r2SCAN+rVV10 gives C₁₁H₁₈O₄ (P1̄, #2) an effective hole mass parallel to b of 5.5 mₑ and a hole eff. mass (6° from a) of 18 mₑ.
r2SCAN+rVV10 gives TlAgPb₂Cl₆ (R3, #146) a hole effective mass in the ab plane of 9.6 mₑ and a hole effective mass along c of 7.7 mₑ.
r2SCAN+rVV10 predicts that Tl₃Er₂YS₆ (C2/m, #12) has an effective mass of holes along c* of 0.20 mₑ, an effective hole mass parallel to b of 0.62 mₑ and a hole eff. mass (a direction) of 0.63 mₑ.
r2SCAN gives BaCrO₄ (P2₁/c, #14) an effective hole mass along a direction tilted 17° from the normal to the b–c plane of 5.0 mₑ, an effective hole mass parallel to b of 6.1 mₑ and a hole eff. mass (17° from c) of 12 mₑ.